First-principles data

r²SCAN+rVV10 gives CuAl (11-2) (C2/m)/ZnCN2 (110) (I-42d) (remark: this method failed a lab check: work of separation) a work of separation per unit area of 1.06 J/m².
r²SCAN+rVV10 predicts that an Y (0001) contact to MoSSe monolayer (S side down) has an unrelaxed W_sep of 2.193 J/m², an interfacial spacing of 2.207 Å, a contact work function of 3.331 eV and a vacuum-level shift ΔE_vac upon sheet adsorption of 0.867 eV.
a dielectric-dependent hybrid+SOC gives the LaScO3/La0.5Y0.5Sc0.75In0.25O3 interface, strained to LaScO3 (001) an Ev(LaScO3) - Ev(La0.5Y0.5Sc0.75In0.25O3) of 0.047 eV, a computed band gap Eg of LaScO3 of 6.168 eV and a computed band gap Eg of La0.5Y0.5Sc0.75In0.25O3 of 6.455 eV.
r²SCAN+rVV10 gives ZnS (110) (F-43m)/GaN (110) (F-43m) a work of separation per unit area of 0.93 J/m², a smallest cross-interface atomic separation of 2.03 Å and an interface dipole of 0.45 eV.
r²SCAN with hybrid band edges gives a film of a-Si0.6Sc0.4O1.8 on 4H-SiC (remark: a learned potential made the glass; this method failed a lab check: barrier for electrons) a CBO (barrier for electrons) of 2.017 eV.
r²SCAN with HSE06 band edges gives a crystalline MoZrN2 gate on a-ZrO2, with 4.5 interfacial O atoms per nm² (remark: a learned potential made the glass; doubtful) a ΦBp of 3.313 eV.
r²SCAN+rVV10 gives Rh (111) deposited on KBr (110) (remark: this method failed a lab check: a work of adhesion's change between two substrates) an interface separation energy of 0.63 J/m², an adhesion work (no more than twice the surface energy of the metal) of 0.63 J/m² and a Young contact angle θY of 140 °.
r²SCAN+rVV10 with HSE06 band edges predicts that the HfO2 (110) (Fm-3m)/Rh2O3 (001) (Pbcn) heterojunction has an Ev(HfO2) - Ev(Rh2O3) of -1.02 eV and an Ec(HfO2) - Ec(Rh2O3) of 1.85 eV.